{"compound": "Ge(100)-(2×1), with one OH and one H on each dimer, and every OH on the same side of the row", "system": "band of the antisymmetric C-H stretch of CH2 bonded to C and N (2 modes per cell) at the reacting site after the step O-H* + Hf(NEtMe)4 → O-Hf(NEtMe)3* + HNEtMe, 1.3 nm² cell", "method": "rev-vdW-DF2", "remark": "the product may have lower forms", "intensity-weighted ⟨ν̃_harm⟩ [1/cm]": 2847}
{"compound": "hydroxylated alpha-Al2O3 (0001) carrying 15.3 × 10¹⁴ bridging OH/cm²", "system": "band of the bend of OH bonded to two Al (the 3rd highest in wavenumber of 3 such; one mode per cell) at the reacting site after the step O-H* + MoF6 → O-MoF5* + HF, 1.4 nm² surface cell", "method": "rev-vdW-DF2", "remark": "such values missed their lab check in r2SCAN+rVV10; the product may have lower forms", "harmonic frequency [1/cm]": 780}
{"compound": "otherwise H-terminated Si(110)", "system": "band of the bend of SiH bonded to three Si (2 modes per cell) at the reacting site after the step NH3(g) → NH2* + H* (at two bonded surface atoms (bare Si and bare Si)), 1.3 nm² surface cell", "method": "DFT-PBEsol", "remark": "the product may have lower forms", "intensity-weighted ⟨ν̃_harm⟩ [1/cm]": 590}
{"compound": "bare AlN(10-10)", "system": "band of the antisymmetric Al-N stretch of N bonded to two Al and Mo (mixed with the skeletal bend at Mo bonded to Cl, N and two O; one mode per cell) at the reacting site after the step MoO2Cl2 → MoO2Cl* + Cl*, 0.9 nm² cell", "method": "DFT-PBEsol", "remark": "the product may have lower forms", "harmonic frequency [1/cm]": 696}
{"compound": "amorphous SiO2 with a surface OH density of 4.1 nm⁻²", "system": "band of the bend of OH bonded to Si (mixed with the rock of CH3 bonded to N; the higher in wavenumber of 2 such; 2 modes per cell) at the reacting site before the step O-H* + O-Hf(C5H5)(NMe2)2* → (O)2Hf(C5H5)(NMe2)* + HNMe2 (earlier: HfCp(NMe2)3 binds at O-H and loses NMe2 as HNMe2), 1.5 nm² surface cell", "method": "rev-vdW-DF2", "remark": "such values missed their lab check in r2SCAN+rVV10; one small patch, and a learned potential made the glass", "intensity-weighted ⟨ν̃_harm⟩ [1/cm]": 1119}
{"compound": "monoclinic HfO2", "space_group": "P21/c, #14", "system": "hydrogen in an interstitial position adjacent to a substitutional fluorine impurity at the oxygen site (H_i–F_O), charge -2, at a 4-fold site of O, C1 symmetry, local vibrational mode: the highest of 3", "method": "RPBE at r2SCAN's lattice", "harmonic vibrational frequency [1/cm]": 1723}
{"compound": "β-Si3N4(0001) surface terminated with 6.0 NH2 and 6.0 NH per nm²", "system": "band of the antisymmetric Si-N stretch of N bonded to Hf and two Si (one mode per cell) at the reacting site after the step N-H* + Hf(OMe)4 → N-Hf(OMe)3* + MeOH, 1.5 nm² surface cell", "method": "r2SCAN+rVV10", "remark": "such values missed their lab check in r2SCAN+rVV10; the product may have lower forms", "harmonic frequency [1/cm]": 1081, "ω_harm (D in place of H) [1/cm]": 1082}
{"compound": "β-Ga2O3", "space_group": "C2/m", "system": "Sn on Ga's site next to interstitial H, charge 0, at a 6-fold site of Ga, Cs symmetry, local vibrational mode: the 2nd highest of 3", "method": "PBEsol at r2SCAN's lattice", "harmonic vibrational frequency [1/cm]": 1431}